reaction Ru(chd)(CO)3* → Ru(chd)(CO)2* + CO* on Al-terminated RuAl(100) precovered with 1.2 chd per nm², 1.61 nm² cell, chd: 1,3-cyclohexadiene by r2SCAN+rVV10//rev-vdW-DF2 (remark: the same calculation in rev-vdW-DF2 missed its lab check on clean surfaces' barriers; the saddle has no imaginary mode on a rigid slab; DFT didn't follow the whole path; it binds differently on the clean surface) -> transition-state energy relative to that on the clean surface, both referenced to the gas phase 0.45 eV
CH₃CH₂I* → CH₂CH₂I* + H* on Ru(0001) precovered with 4.9 I/nm², A = 1.02 nm² by RPBE//rev-vdW-DF2 (remark: the clean surface's value is doubtful) -> transition-state energy relative to that on the clean surface, both referenced to the gas phase 2.33 eV
dissociation of Si₃H₈* into SiH₃SiHSiH₃* and H* on the Si-terminated C54 TiSi₂(111) surface precovered with 15.4 F atoms/nm², A = 1.36 nm² by RPBE//rev-vdW-DF2 (remark: the layer has a lower arrangement that the search missed; the surface itself rearranges; counts from the reactant's rearranged layer; the top may be too high, as its layer is in a higher form than the reactant's; may include a further rebuilding of the surface; it binds differently on the clean surface; the clean surface's value is doubtful) -> transition-state energy relative to that on the clean surface, both referenced to the gas phase 2.80 eV
reaction Ir(EtCp)(cod)* → Ir(cyclo[CCH2CH2CHCHCH2CH2CH])(EtCp)* + H* on Ir(211) precovered with 7.7 CO per nm², 1.82 nm² cell, cod: 1,5-cyclooctadiene by rev-vdW-DF2 (remark: this method missed its lab check on clean surfaces' barriers; the barrier may be too high, as the path starts above the reactants' lowest state; the clean surface was searched harder than the layer; it binds differently on the clean surface) -> transition-state energy relative to that on the clean surface, both referenced to the gas phase 4.04 eV
H loss from adsorbed SiH₃N(CH₃)₂ to give SiH₂N(CH₃)₂* and H* on the Ni/Si termination of NiSi(111) after preadsorption of 8.6 CO/nm², A = 1.16 nm² by RPBE//rev-vdW-DF2 (remark: the barrier may be too high, as the path starts above the reactants' lowest state; the surface itself rearranges; the layer rearranges into a higher form than its reference, and a lower one may exist; it binds differently on the clean surface; the clean surface's value is doubtful) -> transition-state energy relative to that on the clean surface, both referenced to the gas phase 1.54 eV
HCl* to Cl* + H* step over Si-terminated NbSi₂(101̄2) pre-covered by F at 13.7 per nm², A = 1.53 nm² by rev-vdW-DF2 (remark: this method missed its lab check on clean surfaces' barriers; the surface itself rearranges; the layer rearranges into a higher form than its reference, and a lower one may exist; may include a further rebuilding of the surface; the clean surface was searched harder than the layer; the clean surface's value is doubtful) -> transition-state energy relative to that on the clean surface, both referenced to the gas phase 0.31 eV
the reaction Co(CH2CHCH2)(CO)3* → Co(CO)3* + CH2CHCH2* on Si-terminated CoSi2(111) precovered with 6.1 Co per nm², 1.49 nm² cell by r2SCAN+rVV10//rev-vdW-DF2 (remark: the same calculation in rev-vdW-DF2 missed its lab check on clean surfaces' barriers; the barrier may be far too high, as the path may not begin at the reactant's lowest pose; may include the slab's own magnetism; a lower path, on which other bonds change too, may exist; only an estimate, as no saddle converged; it binds differently on the clean surface; the clean surface's value is doubtful) -> transition-state energy relative to that on the clean surface, both referenced to the gas phase -1.96 eV
the reaction NiCl2* + H* → NiCl* + HCl* on Si-terminated NiSi2(111) precovered with 7.8 H per nm², 1.15 nm² cell by r2SCAN+rVV10//rev-vdW-DF2 (remark: the same calculation in rev-vdW-DF2 missed its lab check on clean surfaces' barriers; the layer rearranges into a higher form than its reference, and a lower one may exist) -> transition-state energy relative to that on the clean surface, both referenced to the gas phase 0.57 eV
reaction Cu(hfac)2* → Cu(CF3C(O)CC(CF3)O)(hfac)* + H* on Al-terminated θ-CuAl2(001) precovered with 2.7 C2H5 per nm², 1.83 nm² cell, hfac: hexafluoroacetylacetonate by optB88-vdW//rev-vdW-DF2 (remark: the same calculation in rev-vdW-DF2 missed its lab check on clean surfaces' barriers; the surface itself rearranges; a lower path, on which other bonds change too, may exist; it binds differently on the clean surface; further bonds break past the saddle) -> transition-state energy relative to that on the clean surface, both referenced to the gas phase 0.96 eV
NH₃* → NH₂* + H* on ethylbenzene-precovered Mo(321) (1.2 molecules/nm²), 1.67 nm² cell, PhEt: ethylbenzene by optB88-vdW//rev-vdW-DF2 (remark: the same calculation in rev-vdW-DF2 missed its lab check on clean surfaces' barriers; the clean surface's cell may differ in width) -> transition-state energy relative to that on the clean surface, both referenced to the gas phase 0.07 eV
the reaction HCOOH* → HCOO* + H* on Rh(111) precovered with 1.9 acac per nm², 1.57 nm² cell, acac: acetylacetonate by r2SCAN+rVV10//rev-vdW-DF2 (remark: the same calculation in rev-vdW-DF2 missed its lab check on clean surfaces' barriers; the slab's lower magnetic state isn't used; the clean surface's value is doubtful; the clean surface's cell may differ in width) -> transition-state energy relative to that on the clean surface, both referenced to the gas phase -0.21 eV
the reaction Si3H8* → SiH3SiHSiH3* + H* on Si-terminated Mo3Si(110) precovered with 8.9 Cl per nm², 1.35 nm² cell by RPBE//rev-vdW-DF2 (remark: the saddle has no imaginary mode on a rigid slab; the layer rearranges into a higher form than its reference, and a lower one may exist; the barrier may be too low, as DFT didn't follow the whole path; the saddle is mainly another motion than the bond's breaking; it binds differently on the clean surface) -> transition-state energy relative to that on the clean surface, both referenced to the gas phase 4.34 eV
reaction Rh(Cp)* → Rh(cyclo[CCHCHCHCH])* + H* on Al/Rh-terminated RhAl(110) precovered with 3.0 Cl per nm², A = 1.01 nm² by rev-vdW-DF2 (remark: this method missed its lab check on clean surfaces' barriers; it binds differently on the clean surface) -> transition-state energy relative to that on the clean surface, both referenced to the gas phase 0.10 eV
Br loss from adsorbed ScBr₃ to give ScBr₂* and Br* on the Al/Sc termination of Al₃Sc(111) after preadsorption of 3.4 CH₃CH(CH₂)CH₃/nm², A = 1.16 nm² by rev-vdW-DF2 (remark: this method missed its lab check on clean surfaces' barriers; the barrier may be too high, as the path starts above the reactants' lowest state; the saddle has no imaginary mode on a rigid slab; the layer rearranges into a higher form than its reference, and a lower one may exist) -> transition-state energy relative to that on the clean surface, both referenced to the gas phase 1.60 eV
the reaction SiH2Cl2* → SiH2Cl* + Cl* on Si-terminated TaSi2(10-12) precovered with 9.2 Cl per nm², 1.53 nm² cell by optB88-vdW//rev-vdW-DF2 (remark: the same calculation in rev-vdW-DF2 missed its lab check on clean surfaces' barriers; the layer has a lower arrangement that the search missed; the surface itself rearranges; counts from the reactant's rearranged layer; the top may be too high, as its layer is in a higher form than the reactant's; may include a further rebuilding of the surface; the layer is metastable; only an estimate, as no saddle converged; it binds differently on the clean surface) -> transition-state energy relative to that on the clean surface, both referenced to the gas phase 3.07 eV
reaction SiCH3* → CH3* + Si* on Co/Si-terminated CoSi(100) precovered with 6.8 N per nm², A = 1.17 nm² by optB88-vdW//rev-vdW-DF2 (remark: the same calculation in rev-vdW-DF2 missed its lab check on clean surfaces' barriers; the layer has a lower arrangement that the search missed; the surface itself rearranges; counts from the reactant's rearranged layer; may include a further rebuilding of the surface) -> transition-state energy relative to that on the clean surface, both referenced to the gas phase 0.07 eV